r²SCAN+rVV10 run on Rb3Mg2CdCl9 (P-3m1) finished: cell volume per atom = 25.6 Å3/atom
r²SCAN run on CaCuZn3 (Cmcm) finished: cell volume per atom = 17.2 Å3/atom
r²SCAN+rVV10 run on C16H8O8Th (C2/c) finished: cell volume per atom = 13.1 Å3/atom
r²SCAN run on niobium zinc carbide (Nb4Zn2C) (Fd-3m) finished: cell volume per atom = 14.9 Å3/atom